GeTe (space group P63mc) by r2SCAN meta-GGA (remark: doubtful: it includes the strain energy of another functional's geometry) => E − E_rocksalt 132.0 meV/atom
α-GeSe (space group No. 62) by MACE-MPA-0 (machine-learned potential) (remark: doubtful: it includes the strain energy of another functional's geometry) => E − E_rocksalt -13.78 meV/atom
TlI-type AgCl by GGA-PBEsol => E − E_rocksalt 16.22 meV/atom
GeS (space group P63/mmc) by MACE-MPA-0 (machine-learned potential) (remark: doubtful: it includes the strain energy of another functional's geometry) => E − E_rocksalt 53.21 meV/atom
α-CsCl (space group Pm-3m) by GGA-PBEsol => E − E_rocksalt 12.01 meV/atom
zinc-blende NbN (space group F-43m) by PET-MAD-S 1.6 (machine-learned potential) => E − E_rocksalt 241.9 meV/atom